S6SeZn7 [Imm2], neutral selenium on the sulfur site (site 2 of 3), 28-atom cell, from the pure elements; r2SCAN+D3(BJ); formation enthalpy 0.46 eV
C2GaHf4Se [P-6m2], neutral hafnium-site vacancy (site 1 of 2), 32-atom cell, from the pure elements; GAM (remark: doubtful: it includes the strain energy of another functional's geometry); formation enthalpy 3.84 eV
HfPtSe6Zr [P3m1], neutral platinum on the selenium site (site 5 of 6), 36-atom cell, from the pure elements; DFT-HSE06 (remark: doubtful: it includes the strain energy of another functional's geometry); formation enthalpy 1.70 eV
InN4Sc2Y [P2/m], neutral indium on the yttrium site, 32-atom cell, from the pure elements; rev-vdW-DF2 (remark: doubtful: it includes the strain energy of another functional's geometry); formation enthalpy 4.19 eV
MoRuTaTi [F-43m], neutral ruthenium on the titanium site, 32-atom cell, from the pure elements; DFT-HSE06 (remark: doubtful: it includes the strain energy of another functional's geometry); formation enthalpy 0.88 eV
AlGaS3 [Pnma], neutral aluminum on the gallium site, 40-atom cell, from the pure elements; DFT-r2SCAN; formation enthalpy -1.09 eV
GeSiTi4 [P4/mcc], neutral titanium-site vacancy, 24-atom cell, from the pure elements; DFT-r2SCAN; formation enthalpy 3.95 eV
AuLa2LiO2Te2 [P-4m2], neutral lanthanum on the gold site, 32-atom cell, from the pure elements; r2SCAN+D3(BJ) (remark: doubtful: it includes the strain energy of another functional's geometry); formation enthalpy -0.93 eV